Calculations on substitutional Al on the Ta site in amorphous Ta50N32O18 (mean value over the sites sampled) with PBEsol on r2SCAN geometries (remark: not checked against measurements; a learned potential made the glass; other atoms move most in some hops; some hops don't start from their lowest state; sites were chosen for an easy hop of the host's atom) yield an Em into a neighbouring V_Ta of 0.71 eV and a Q − Q_self for the vacancy hop, with Ta as the self-diffusing atom (barrier difference less binding) of -1.13 eV.

With RPBE on r2SCAN geometries, we obtain for substitutional B on the Ta site in amorphous Ta50Si20N30 (mean value over the sites sampled) (remark: not checked against measurements; a learned potential made the glass; sites were chosen for an easy hop of the host's atom) an Em into a neighbouring V_Ta of 1.15 eV.

With r2SCAN meta-GGA, we obtain for substitutional Pd on the Ta site in amorphous Ta4N5 (mean value over the sites sampled) (remark: not checked against measurements; a learned potential made the glass; sites were chosen for an easy hop of the host's atom) an Em into a neighbouring V_Ta of 0.84 eV.

With r2SCAN meta-GGA, we obtain for substitutional Sn on the Ta site in amorphous TaN (mean value over the sites sampled) (remark: not checked against measurements; a learned potential made the glass; some hops don't start from their lowest state; only 2 sites gave a value; sites were chosen for an easy hop of the host's atom) an Em into a neighbouring V_Ta of 1.46 eV.

Calculations on Bi on Ta's site in amorphous TaN (mean over sites) with PBEsol on r2SCAN geometries (remark: not checked against measurements; a learned potential made the glass; some hops end in hardly any well; only 1 site gave a value; sites were chosen for an easy hop of the host's atom) yield an Em into a neighbouring V_Ta of 0.40 eV.